{"compound": "Re3Si4", "space_group": "I4/mmm, #139", "method": "SG4", "density of states within about 0.2 eV of the Fermi level [states/eV per atom]": 0.391}
{"compound": "Ti3S2Te4", "space_group": "P3m1", "system": "at 4 GPa", "method": "HSE06", "remark": "doubtful: the average over energy may be far from the value at the Fermi level itself, and can even change the other way", "density of states within about 0.2 eV of the Fermi level [states/eV per atom]": 0.274}
{"compound": "HfZrMoRh", "space_group": "P4mm, #99", "method": "WC", "density of states within about 0.2 eV of the Fermi level [states/eV per atom]": 0.826, "mean Fermi velocity [10⁵ m/s]": 3.380}
{"compound": "BaSrMg", "space_group": "F-43m, #216", "method": "rSCAN", "density of states within about 0.2 eV of the Fermi level [states/eV per atom]": 1.667, "mean Fermi velocity [10⁵ m/s]": 2.521}
{"compound": "HfNb5", "space_group": "Cmmm, #65", "method": "LDA", "density of states within about 0.2 eV of the Fermi level [states/eV per atom]": 1.522}
{"compound": "iron thiochromite", "space_group": "C2/m, #12", "system": "-0.8% biaxial strain in the (001) plane", "method": "OFR2", "density of states within about 0.2 eV of the Fermi level [states/eV per atom]": 0.654}
{"compound": "ScAgZnAl", "space_group": "F-43m, #216", "method": "OFR2", "remark": "doubtful: the average over energy may be far from the value at the Fermi level itself, and can even change the other way", "density of states within about 0.2 eV of the Fermi level [states/eV per atom]": 0.293}
{"compound": "Pb4Sb2O", "space_group": "I4/mmm, #139", "method": "PBEsol+SOC", "density of states within about 0.2 eV of the Fermi level [states/eV per atom]": 0.189}
{"compound": "Pt2IrGe", "space_group": "Fmmm, #69", "method": "optB88-vdW", "density of states within about 0.2 eV of the Fermi level [states/eV per atom]": 0.673}
{"compound": "dinickel boride", "space_group": "I4/mcm, #140", "system": "+2.4% uniaxial strain along [001]", "method": "rev-vdW-DF2", "density of states within about 0.2 eV of the Fermi level [states/eV per atom]": 0.585}
{"compound": "MoCr8", "space_group": "I4/mmm, #139", "method": "HSE06", "density of states within about 0.2 eV of the Fermi level [states/eV per atom]": 0.435}
{"compound": "MgAg5", "space_group": "F-43m, #216", "method": "HISS", "density of states within about 0.2 eV of the Fermi level [states/eV per atom]": 0.306}